DFT results

r2SCAN+rVV10 gives monoclinic Rb$_2$AgAu$_3$I$_8$ (space group C2/c) a B$_0$ of 16 GPa.
r2SCAN+rVV10 predicts that tetragonal ZnIn$_2$SnAs$_4$ (space group I-42m) has a B$_0$ of 62 GPa.
r2SCAN+rVV10 predicts that Ca3InP3 (space group Pnma) has a B$_0$ of 54 GPa.
r2SCAN+rVV10 gives monoclinic WO(P$_2$O$_7$) (space group C2/m) a B$_0$ of 65 GPa.
DFT (r2SCAN) gives tetragonal ordered Mg$_{0.25}$Hg$_{0.5}$Cd$_{0.25}$Te (space group I-42m) a B$_0$ of 39 GPa.
r2SCAN+rVV10 predicts that tetragonal ordered Mg$_{0.4}$Hg$_{0.2}$Zn$_{0.4}$Se (space group I-4m2) has a B$_0$ of 57 GPa.
r2SCAN+rVV10 gives Ga3W(NO2)4(NO3)16 (space group P1) a B$_0$ of 16 GPa.
DFT (r2SCAN) predicts that monoclinic Ti$_2$NbC (space group C2/m) has a B$_0$ of 158 GPa.